First-principles data

We ran r²SCAN on TiCu2Pd (P4/mmm, no. 123) (remark: doubtful: the cell and its end members may not have kept one structure) and found that its energy of mixing from TiPd3 and TiCu3 in the Pm-3m structure is 6.449 meV/atom.
When Ti2CuPd5 (I4/mmm) is calculated with EAM (force field) (remark: doubtful: the cell and its end members may not have kept one structure), the energy of mixing from TiPd3 and TiCu3 in the Pm-3m structure is -3.281 meV/atom.